Computed values

We ran HSE06 on Bi2O3 [P-421c] and found that its magnetic moment per atom is 0.00 μB/atom.
We ran r²SCAN on Pd8Au2Al [C2/m] and found that its magnetic moment per atom is 0.00 μB/atom.
When Rb2Sn(OH)6 [R-3] is calculated with r2SCAN+rVV10, the magnetic moment per atom is 0.00 μB/atom.
When Hf2Al [I4/mcm] is calculated with r²SCAN, the magnetic moment per atom is 0.00 μB/atom.
We ran r²SCAN on BaSrTa2O7 [Immm] and found that its magnetic moment per atom is 0.00 μB/atom.
We ran r2SCAN+rVV10 on Ba2TiS4 [Pnma] and found that its magnetic moment per atom is 0.00 μB/atom.
We ran r²SCAN on W2Al3Ge [P1] and found that its magnetic moment per atom is 0.00 μB/atom.
When NdCdGa [P63mc] is calculated with r²SCAN (remark: 4f moments left out), the magnetic moment per atom is 0.00 μB/atom.
We ran r²SCAN on BaGdCo2O5 [P4/mmm] and found that its magnetic moment per atom is 0.00 μB/atom.
We ran r²SCAN on Sc10Ge3Te3 [P-62m] and found that its magnetic moment per atom is 0.20 μB/atom.
When KGa3 [I-4m2] is calculated with r2SCAN+rVV10, the magnetic moment per atom is 0.00 μB/atom.
We ran r2SCAN+U on CdPt3O6 [Cmmm] and found that its magnetic moment per atom is 0.00 μB/atom.